We ran r²SCAN on Co2InSb [P21] (+1.5% uniaxial strain along [001], other dimensions held) and found that its mean distance to the nearest neighbour is 2.529 Å, its shortest distance from Co to its first shell of neighbours is 2.499 Å and its longest distance from Co to its first shell of neighbours is 3.314 Å.
We ran GGA-PBE on LuAg2GaO4 [P1] and found that its density is 7.700 g/cm³, its mean distance to the nearest neighbour is 2.074 Å, its lattice constant a is 6.487 Å, its lattice constant b is 6.523 Å and its lattice constant c is 8.516 Å.
When CrMoN2 [P-3m1] (+1.5% uniaxial strain along [1-100]) is calculated with GGA-PBEsol, the lattice constant a is 2.794 Å, the lattice constant c is 5.338 Å, the density is 8.172 g/cm³, the mean distance to the nearest neighbour is 2.055 Å, the shortest distance from N to its first shell of neighbours is 2.023 Å and the longest distance from N to its first shell of neighbours is 2.155 Å.
When KSn2Cl5 [I4/mcm] (at 2 GPa) is calculated with GGA-PBE, the change in volume is -11.63 %.
When cubic perovskite KZnF3 [Pm-3m] is calculated with GGA-PBE, the static permittivity is 11. When it is measured, the static permittivity is 8.85.
We ran HSE06@PBE on NaMgF3 [Pm-3m] and found that its calculated smallest direct gap is 8.782 eV.
We ran PET-OMAD-S (machine-learned potential) on LaH2F [P6/mmm] (-1% uniaxial strain along [11-20]) and found that its energy relative to the unstrained cell is 0.483 meV/atom and its uniaxial stress, positive in tension is -0.847 GPa.
When a sheet of CrSBr (-1.2% uniaxial strain in its plane, at right angles to a shortest lattice vector) is calculated with GGA-PBE, the net moment is 1.0 μB/atom.
We ran GGA-PBEsol on a sheet of CdMnCl4 (-2% uniaxial strain in its plane, at right angles to a shortest lattice vector) (remark: doubtful) and found that its mean electron mass is 1.65 m_e.
We ran rev-vdW-DF2 on ordered Sn0.25Ge0.75Se [Pm] (-2.4% uniaxial strain along [010]) and found that its calculated smallest direct gap is 0.776 eV.
When Ga2NP [R-3m] (on the lattice of Al2NP) is calculated with GGA-PBEsol, the density of states within about 0.2 eV of the Fermi level is 0.249 states/eV per atom and the mean Fermi velocity is 9.196 10⁵ m/s.
When Mo3Al5 [P4/mmm] (+1.5% shear strain between [110] and [001]) is calculated with MACE-MPA-0 (machine-learned potential), the energy relative to the unstrained cell is 0.754 meV/atom and the shear stress is 1.064 GPa.
We ran HSE06@PBE on beta-Si3N4 [P63/m] and found that its calculated band gap is 5.8 eV. Experiment gives Si3N4 (amorphous) a band gap of 5.0 eV (298 K).
We ran PBE0@PBE on rock-salt RbI [Fm-3m] (at 1.5 GPa) and found that its calculated smallest direct gap is 5.757 eV. In the lab, RbI (Fm-3m) at ambient pressure shows a band gap of 6.24 eV (from Wannier series limit, n=1 and 2 lines, optical exciton series).
When Ru4IrCu3Al6 [Amm2] (+1.5% biaxial strain in the (001) plane) is calculated with PET-MAD-S 1.6 (machine-learned potential), the volume is 13 Å³/atom.
When TiSi2O6 [C2] (-3% biaxial strain in the (001) plane, other dimensions held) is calculated with GGA-PBE, the mean distance to the nearest neighbour is 1.648 Å, the shortest distance from O to its first shell of neighbours is 1.625 Å and the longest distance from O to its first shell of neighbours is 1.812 Å.